{"formula": "SnHgN₂", "sg": "R3m, No. 160", "case": "-2.4% uniaxial strain along [11-20]", "xc": "PBEsol", "lattice constant a [Å]": 3.585, "lattice constant c [Å]": 17.75, "density [g/cm³]": 8.930, "mean distance to the nearest neighbour [Å]": 2.097, "shortest distance from N to its first shell of neighbours [Å]": 2.018, "longest distance from N to its first shell of neighbours [Å]": 2.360}
{"formula": "ZrTiCN", "sg": "R3m, No. 160", "xc": "r2SCAN", "lattice constant a [Å]": 3.170, "lattice constant c [Å]": 15.49, "density [g/cm³]": 6.101, "mean distance to the nearest neighbour [Å]": 2.214}
{"formula": "ordered Ga₀.₂Al₀.₈Sb", "sg": "Imm2, No. 44", "case": "-1.5% biaxial strain in the (010) plane", "xc": "PBEsol", "lattice constant a [Å]": 4.295, "lattice constant b [Å]": 22.00, "lattice constant c [Å]": 6.058, "density [g/cm³]": 4.563, "mean distance to the nearest neighbour [Å]": 2.641, "shortest distance from Al to its first shell of neighbours [Å]": 2.644}
{"formula": "CuZn2As2O8", "sg": "P-1", "observed": "density = 5.23 g/cm³ (stranskiite, single crystal, measured specific gravity)", "xc": "PBEsol", "lattice constant a [Å]": 5.098, "lattice constant b [Å]": 5.315, "lattice constant c [Å]": 6.738, "density [g/cm³]": 4.979, "mean distance to the nearest neighbour [Å]": 1.766, "shortest distance from Cu to its first shell of neighbours [Å]": 1.902}